First-principles data

With PBEsol, we obtain for PtPdIr2Si4 in Pm a computed band gap of 0.00 eV.